Calculations on a Cl atom (bonded to Si of the surface) of reacted GeCl4 (split into Cl3Ge (on Si) and Cl (on Si)) on H–Si(100)(2×1) with one Si–H bond per dimer atom (adsorption density 0.85 nm⁻²) with r²SCAN+rVV10 (remark: other products may be lower) yield a Cl–Si(surf) bond length of 2.08 Å and a vertical offset Δz from the highest non-H atom of the pre-adsorption surface of 1.7 Å.

With r²SCAN+rVV10, we obtain for a Cl atom (bonded to Si of the surface) of reacted SiMe3Cl (split into C3H8Si (on N and Si), H (on N) and Cl (on Si)) on clean (0001) surface of β-Si<sub>3</sub>N<sub>4</sub> (adsorption density 0.67 nm⁻²) (remark: the surface is metastable, as it has a lower form; other products may be lower) a Cl–Si(surf) bond length of 2.03 Å and a vertical offset Δz from the highest non-H atom of the pre-adsorption surface of 1.4 Å.